Computed values

Q: What does HSE06 give for the (10-10) surface of trigonal Mo4Nb5 (P-3m1) (film thickness 7.8 Å) (remark: doubtful: it includes the strain energy of another functional's geometry)?
A: The surface formation energy is 3.06 J m⁻².

Q: What does r2SCAN+rVV10 give for a neutral Ru vacancy in V3RuRh4 (Amm2) (32-atom cell, from the pure elements) (remark: doubtful: the cells may be in different spin or electronic states, so their differences needn't come from the stated change)?
A: The defect formation enthalpy ΔHf is 1.94 eV.

Q: What does r2SCAN give for a neutral V_Ce center in hexagonal AsCeNi (P-6m2) (vs. pure elements, 24 atoms/cell) (remark: doubtful)?
A: The defect formation enthalpy ΔHf is 4.14 eV.

Q: What does PBEsol give for a Ga_In center (next to 4 P) in tetragonal AlIn4P3Sb2 (I-4m2) (1 out of 12) (remark: doubtful: it relaxed to a cell whose proportions differ from the given one's by over 8%)?
A: The ΔE_sub is -0.16 eV.